First-principles data

TASK on r²SCAN geometries predicts that crystalline InGaZnO4 (R3m) at a substitutional Pb doping level of 3.1×10²¹/cm³ (Ga-site fraction 25%) (crystalline, separate Ga and Zn layers, periodic dopants (q = 0), undoped r2SCAN cell, w/o SOC) (remark: not checked against measurements; its carriers are neither clearly free nor bound) has a computed ε̄_s(maj) − E_V of the in-gap Pb s level, majority spin of 1.98 eV, a computed bottom of the majority-spin Pb s level in the gap above the valence band edge of 1.36 eV, a computed top of the majority-spin Pb s impurity band in the band gap, measured from the valence band maximum of 2.24 eV, an electron filling of the spin-majority Pb s-derived gap level of 86 % and a fraction on the lead atom of the majority-spin Pb s level in the gap of 36 %.